First-principles data

MgO (Fm-3m), Pt on Mg's site, net spin 1 μB at charge -1 and 0 μB at charge -2
functional: DD-r²SCAN
(-/2-) charge transition level above the VBM: 6.69 eV
(-/2-) charge transition level below the CBM: 1.94 eV

T-phase (P4mm) PbZr0.5Ti0.5O3 (001) layer between two grounded Au (001) contacts, 16 cation planes thick, ending in (Zr,Ti)O2 below and PbO above, ordered alloy, fcc Au strained to fit the film, abrupt single-domain model, polarized toward the top interface, at the interface that the polarization points toward
functional: r²SCAN+rVV10
remark: not checked against measurements
d_int (last cation plane of the film to first plane of the electrode): 2.66 Å
buckling of the first electrode layer: 0.13 Å
QTAIM charge per unit area on the closer half of the electrode: -1.84 e/nm²
avg. Bader charge, outermost film O: -1.21 e
maximum O–cation rumpling at the film's termination (positive for O outward): -0.43 Å

one Si atom on freestanding O-doped porous graphene (one C₆ ring removed, O substituting for the 6 rim atoms)
functional: HSE06-D3(BJ) on r²SCAN+rVV10 geometries
remark: r2SCAN+rVV10 missed the one such barrier measured; bonds of the sheet break open; assumes that the spin changes freely; partly strain, at r2SCAN+rVV10's lattice constant
energy barrier from its landing spot through the sheet to the opposite side: 2.84 eV
energy barrier for crossing the sheet from the most stable site: 2.90 eV

iridium(IV) oxide (IrO2) (P42/mnm, No. 136), rutile-type, [001] uniaxial tension, all other stress components relaxed
functional: r²SCAN
remark: run without spin, though a magnetic state lies lower at the highest stress
true stress at 1% elongation: 5.29 GPa
true stress at 2.5% elongation: 13.4 GPa
true stress at 5% elongation: 26.7 GPa
true stress at 7.5% elongation: 39.2 GPa
true stress at 10% elongation: 50.1 GPa
true stress at 12.5% elongation: 59.2 GPa